[LDA] CoB (001) (Pnma), thickness t = 5.8 Å: surface energy = 3.79 J/m²